DFT results

We ran r2SCAN+rVV10 on a Br atom (in Br2Si; bonded to Si, and to Ru of the surface) of reacted SiBr4 (split into Br2Si (on O and Ru) and 2 × Br (on Ru)) on Ru(0001) with a quarter monolayer of atomic oxygen adsorbed at hcp hollows in a (2×2) arrangement (coverage 0.99 × 10¹⁴ cm⁻²) (remark: other products may be lower) and found that its bond length Br-Si is 2.39 Å, its bond length Br-Ru (to the surface) is 2.58 Å and its height above the adsorbate-free surface's top heavy atom is 1.4 Å.
We ran r2SCAN+rVV10 on a Br atom (bonded to Si of the surface; one of 2 alike) of reacted Br2 (split into 2 × Br (on Si)) on H-covered Si(100)-p(2×1) with all dimers doubly occupied (one H per dimer Si) (coverage 0.85 × 10¹⁴ cm⁻²) (remark: other products may be lower) and found that its bond length Br-Si (to the surface) is 2.24 Å and its height above the adsorbate-free surface's top heavy atom is 1.8 Å.